1. Fe3HNi4 [I4mm]: r2SCAN density 8.39 g/cm³, energy above competing phases 31 meV/atom, cohesive energy 4.43 eV/atom, states at Fermi level 0.52 per eV per atom
2. S2Sc2Te [Immm]: r2SCAN density 3.71 g/cm³, energy above competing phases 20 meV/atom, cohesive energy 5.17 eV/atom
3. CrF6Zn [R-3]: r²SCAN+U density 4.02 g/cm³, energy above competing phases -33 meV/atom
4. GeN3P [P21]: r2SCAN density 4.05 g/cm³, energy above competing phases 24 meV/atom, cohesive energy 4.60 eV/atom
5. GeMn8 [Fmmm]: r²SCAN+rVV10 density 6.83 g/cm³, energy above competing phases 28 meV/atom, cohesive energy 3.58 eV/atom, states at Fermi level 0.67 per eV per atom
6. Au3NaO4 [Pm-3n]: r²SCANh density 10.92 g/cm³, energy above competing phases 70 meV/atom
7. Cl6CrSc [P-31c]: r²SCAN+U+rVV10 density 2.68 g/cm³, energy above competing phases 10 meV/atom
8. As3Sn4 [R-3m]: PBEsol density 6.73 g/cm³, energy above competing phases -17 meV/atom, states at Fermi level 0.28 per eV per atom